crystal, space group, case, theory, remark, result, observed
tetragonal ordered Zr0.5Ti0.5N(110) slab, "P4/mmm, No. 123", 8.8 Å slab, DFT (PBEsol), -, density of states N(E) averaged over approximately EF ± 0.2 eV 0.437 states/eV per atom, -
orthorhombic Al2Ti(010) slab, "Cmmm, No. 65", 18.2 Å slab, DFT (PBE), -, density of states N(E) averaged over approximately EF ± 0.2 eV 0.469 states/eV per atom, -
WZ aluminum arsenide, -, "Si atom occupying an As lattice site (Si_As), 1/24 substitution", r2SCAN+D4, doubtful: it includes the strain energy of another functional's geometry, energy of substitution 2.57 eV, -
hexagonal ordered Ge1.5Si1.5N4, "P-6, No. 174", "Sb atom occupying a Ge lattice site (Sb_Ge), 1/6 substitution", RPBE, doubtful: it includes the strain energy of another functional's geometry, energy of substitution 3.67 eV, -
A-type yttria(0001) slab, -, 5.8 Å slab, HSEsol, -, EA 2.14 eV, Y2O3 (Ia-3): electron affinity = 1.84 eV
trigonal ordered In0.25Al0.75N, "P3m1, No. 156", "neutral vacancy on the N sublattice (V_N) (site 3 of 4), pure-element reservoirs, 32-atom supercell", DFT (r2SCAN), -, defect formation energy 5.98 eV, -
rutile ZnF2, P42/mnm, -, PBE+D3(BJ), -, calculated minimum direct energy gap 3.567 eV, band gap = 7.0 eV
cubic ordered Mg2Sn0.5Si0.5O4, "F-43m, No. 216", -, DFT (PBE), -, bulk modulus B 142 GPa, -